monoclinic AuSn₄Sb (001) surface (C2/c), 5.9 Å thick film
functional: HSE06
work function φ: 4.34 eV